First-principles data

An In atom (with a share of the trapped electrons; neighbours O at 2.06, 2.14, 2.15 and 2.45 Å; nearest metal In at 2.85 Å; 2.05 Å from the defect) at an O vacancy (charge 0; the missing O was bonded to 3 In and 1 Zn; nearest metals In at 2.1 Å, In at 2.1 Å, Zn at 2.6 Å, In at 2.9 Å and Zn at 3.7 Å) in amorphous In-Ga-Zn oxide (In:Ga:Zn = 10:1:1) was studied in r²SCAN (remark: such values missed their lab check, which had only other elements; a learned potential made the glass; the sign means little, as η is near 1), where its QCC C_Q for In-115 equals 169 MHz and its η (EFG) equals 0.89.
An In atom (bonded to 5 O; 3.40 Å from the defect) at an O vacancy holding one H (charge +1; as H on metal; the missing O was bonded to 2 In and 1 Ga; nearest metals Ga at 2.0 Å, In at 2.1 Å, In at 2.2 Å, In at 3.4 Å and In at 3.6 Å) in amorphous In-Ga oxide (In:Ga = 2:1) was studied in LAK on r2SCAN geometries (remark: such values missed their lab check, which had only other elements; a learned potential made the glass; includes a lasting rearrangement of the glass), where its QCC C_Q for In-115 equals 279 MHz.